crystal, case, functional, remark, result
α-cristobalite SiO2(101) surface with 4.9 single silanol groups/nm², "reaction O-Zr(NEtMe)3* + H2O + H2O → O-Zr(NEtMe)2(OH)* + HNEtMe + H2O (co-reactant's ligand exchange; following O-H* + Zr(NEtMe)4 → O-Zr(NEtMe)3* + HNEtMe; the grafted Zr is bonded to one O and one OH of the surface), cell area 1.63 nm²", RPBE//r²SCAN+rVV10, not checked against measurements, "co-adsorption energy of both molecules before reaction (negative if bound) -0.60 eV; reaction energy (from the separated reactants to the separated products, at the best site found) -1.23 eV"
β-Si3N4(0001) with surface group densities of 6.0 nm⁻² for NH2 and 6.0 nm⁻² for NH, "etch step (*N)2(*NH)SiCl + HF(g) + H2O(g) → (*N)2(*NH)SiF + HCl(g) + H2O(g) (HF replacing Cl, with H2O as the proton's relay), cell area 1.50 nm²", HSE06-D3(BJ)//r²SCAN+rVV10 with a ωB97M-V cluster correction, not checked against measurements, co-adsorption energy of both molecules before reaction (negative if bound) -1.34 eV